{"compound": "(101) face of alpha-cristobalite SiO2 with 2.4 O-bound trimethylsilyl groups and 2.4 OH groups per square nanometre", "system": "Hf atom (in a molecule with no bond to the surface; bonded to 3 N and 5 C) of intact adsorbed HfCp(NMe2)3, coverage 0.61 per nm²", "method": "HSE06 ΔSCF on r2SCAN+rVV10 geometries", "remark": "its lab check passed, but had no case like this; one of several forms of this termination; its calibration, in a metal, may not carry over; less sure for a transition metal in a compound", "binding energy E_b of the hafnium 4f7/2 level with respect to the vacuum level of the surface without adsorbates (calibrated to one measured line) [eV]": 19.68}
{"compound": "Sr-site co-substituted SrZrO3 perovskite (1 La + 1 Na, 8-f.u. cell)", "system": "lowest arrangement found, stress-free, space group Pm", "method": "r2SCAN+rVV10", "remark": "not checked against measurements", "avg. bond distance for Zr [angstrom]": 2.097, "smallest nearest-neighbor distance around Zr [angstrom]": 2.061, "Zr effective coordination number": 6, "maximum deviation of zirconium from its ideal crystallographic position [angstrom]": 0.07, "maximum deviation of oxygen from its ideal crystallographic position [angstrom]": 0.54}
{"compound": "HfO2", "space_group": "Pca21", "system": "La on Hf's site next to Ta on Hf's site, charge -3, spin 1/2, about C1 symmetry, nucleus: La with 8 O at 2.23 to 2.57 Å, part of the defect, 3.59 Å from the atom with the most spin", "method": "PBEsol on HSE06 geometries", "remark": "hardly checked against measurements for such a metal; the electron may be partly the host's own; the isotropic part lacks core polarization", "isotropic hyperfine constant a_iso of ¹³⁹La [MHz]": 0.70, "¹³⁹La dipolar hyperfine term A_dip (A∥ = A_iso + 2A_dip) [MHz]": 0.74}
{"compound": "interstitial O near the interface of SiO2 on Si0.75Ge0.25(001) strained to Si", "system": "3.7 Å into the amorphous SiO2 from interface 2, bonded to 1 O + 1 Si at charge 0, bonded to 2 Si at charge -2, Fermi level at the VBM of Si0.75Ge0.25, against O2 molecules", "method": "HSE", "remark": "one site in one model; its depth differs with its charge; not checked against measurements", "defect formation energy E_f for q = -1 [eV]": 1.39}
{"compound": "HCOOH* → COOH* + H* on Rh(111) with 1.3 hfac ligands per nm² preadsorbed", "system": "1.57 nm² cell, hfac: hexafluoroacetylacetonate", "method": "harmonic transition-state theory on r2SCAN+rVV10//rev-vdW-DF2", "remark": "the same calculation in rev-vdW-DF2 missed its lab check on clean surfaces' barriers; the slab's lower magnetic state isn't used", "log10 k_fwd (s⁻¹) at 200 °C": 8.5, "log10 k_fwd (s⁻¹) at 300 °C": 9.2, "log10 k_fwd (s⁻¹) at 400 °C": 9.7, "log10 of the reverse reaction rate per site in s⁻¹ at unit coverages and 300 °C": 2.4}
{"compound": "the reactant complex of the gas-phase oxidative addition NbHCp2 + HCl → NbH2Cp2Cl", "system": "triplet", "method": "ωB97X-D3(BJ)", "Cl–H separation for the bond that undergoes scission in the reaction [angstrom]": 1.33, "MBO(Cl–H) for the bond broken during the reaction": 0.83, "separation of the niobium and chlorine atoms between which the reaction forms a bond [angstrom]": 3.80, "Mayer bond order for the niobium–chlorine bond established in the course of the reaction": 0.09, "separation of the niobium and hydrogen atoms between which the reaction forms a bond [angstrom]": 2.65, "Mayer bond order for the niobium–hydrogen bond established in the course of the reaction": 0.08}
{"compound": "a Ge dangling bond (backed by three Ge) near the interface of GeO2 on Ge(001)", "system": "1.5 Å into the Ge from interface 2, total charge 0, reaction: Ge• + H2 → Ge-H + H", "method": "RPBE", "remark": "one path at one site in one model; not checked against measurements", "asymptotic reaction energy (separated reactants to separated products) [eV]": 1.79}
{"compound": "ruthenium (Ru)", "space_group": "P6_3/mmc", "system": "Si_Ru-C_i pair, 96-site supercell", "method": "r²SCAN", "remark": "not checked against measurements; the interaction reaches far, so further shells and periodic images may matter; only an order of magnitude, with no vibrational entropy", "log10 of the equilibrium association constant K = [XY]/([X][Y]) in dilute solution at 100 °C (pair and free-solute concentrations per host atom)": 2.8, "log10 of the equilibrium association constant K = [XY]/([X][Y]) in dilute solution at 400 °C (pair and free-solute concentrations per host atom)": 2.0}